Computed values

Q: What does r2SCAN meta-GGA give for Zr3Pd2Pt (space group P21/m, No. 11)?
A: The Zr–Pd nearest-neighbor distance is 2.76 angstrom and the Zr–Pt nearest-neighbor distance is 2.78 angstrom.

Task: estimate the r2SCAN meta-GGA result for Ca6Ag5Sb (space group Immm, No. 71).
Answer: Ca–Ag nearest-neighbor distance 3.11 angstrom and Ca–Sb nearest-neighbor distance 3.21 angstrom

Q: What does r2SCAN meta-GGA give for Hf2IrGe (space group P21/m)?
A: The Ir–Ge nearest-neighbor distance is 2.63 angstrom and the Hf–Ir nearest-neighbor distance is 2.70 angstrom.

Q: What does r2SCAN meta-GGA give for Hf3V8In (space group R3m)?
A: The shortest V–V bond length is 2.53 angstrom, the Hf–V nearest-neighbor distance is 2.98 angstrom and the V–In nearest-neighbor distance is 3.06 angstrom.

Task: estimate the r2SCAN+U result for ZrVO4 (space group Cmmm, No. 65).
Answer: V–O nearest-neighbor distance 1.89 angstrom and Zr–O nearest-neighbor distance 2.09 angstrom

Q: What does r2SCAN meta-GGA give for RbK3H4 (space group I4/mmm, No. 139)?
A: The K–H nearest-neighbor distance is 2.78 angstrom and the Rb–H nearest-neighbor distance is 2.88 angstrom.

Q: What does r2SCAN meta-GGA give for MgCd2NpO6 (space group P21/c, No. 14)?
A: The Np–O nearest-neighbor distance is 2.05 angstrom, the Mg–O nearest-neighbor distance is 2.08 angstrom and the Cd–O nearest-neighbor distance is 2.25 angstrom.

Task: estimate the r2SCAN meta-GGA result for HfNiRhZn (space group F-43m).
Answer: Hf–Ni nearest-neighbor distance 2.66 angstrom, Hf–Rh nearest-neighbor distance 2.66 angstrom and Ni–Zn nearest-neighbor distance 2.66 angstrom

Task: estimate the r2SCAN meta-GGA result for Sc5SnS4 (space group I4/m, No. 87).
Answer: Sc–S nearest-neighbor distance 2.59 angstrom and Sc–Sn nearest-neighbor distance 2.69 angstrom

Q: What does r2SCAN+rVV10 give for TlHg2PaCl6 (space group Fm-3m)?
A: The Pa–Cl nearest-neighbor distance is 2.55 angstrom, the Tl–Cl nearest-neighbor distance is 3.10 angstrom and the Hg–Cl nearest-neighbor distance is 4.00 angstrom.

Task: estimate the r2SCAN+rVV10 result for K3Pu2ZrTe6 (space group C2/m, No. 12).
Answer: Zr–Te nearest-neighbor distance 2.97 angstrom, Pu–Te nearest-neighbor distance 3.15 angstrom and K–Te nearest-neighbor distance 3.44 angstrom

Q: What does r2SCAN meta-GGA give for Y3Ni8Ag (space group R3m, No. 160)?
A: The shortest Ni–Ni bond length is 2.45 angstrom, the Y–Ni nearest-neighbor distance is 2.79 angstrom and the Ni–Ag nearest-neighbor distance is 2.84 angstrom.